Crystal	Symmetry	System	Functional	Calculated direct band gap [eV]	experimental value
hexagonal Ga2S3	-	+2% biaxial strain in (11-20), no Poisson relaxation	HSE06	2.841	unstrained Ga2S3 (α, monoclinic, Cc): optical gap = 3.44 eV
Ge2As2Te5	P-3m1, no. 164	-	vdW-DF-cx	0.344	-